Computed values

Calculations on Fe_i in GaN (q = +3, spin state 2S = 5) with HSE yield a d(Fe–N) for the 4th–6th nearest N atoms of 2.54 angstrom and a bond-stretching force constant k between Fe and its 4th through 6th closest N atoms of -1.3 eV/Å².